Calculated properties

| formula | symmetry | case | theory | remark | static dielectric constant |
|---|---|---|---|---|---|
| Ca2MgPAs | Cmc21 | +2.4% biaxial strain in the (010) plane | DFT-PBEsol | - | 16.8 |
| Ra4TeSeF4 | Cmmm | - | DFT-PBEsol | - | 13.8 |
| KAgZnSeS | P-1 | - | DFT (r2SCAN) | - | 12.3 |
| MgCd<sub>3</sub>Se<sub>2</sub>Te<sub>2</sub> | Amm2 | - | DFT-PBEsol | doubtful | 10.6 |